Compound, Symmetry, Case, Theory, Computed band gap [eV]
In6P5As, C222, -, HISS, 1.54
Cr2MoFe, R-3m, -, WC, 0.00
OsO2, P4_2/mnm, +3.6% shear deformation between [110] and [001], HISS, 0.00
CdAs2PbO6, R3, in the unit cell of CdSb2PbO6, HSE06, 2.01